MnPtPdCu (F4̄3m) by DFT (r2SCAN) (remark: not the ground state) → calculated E_gap 0.00 eV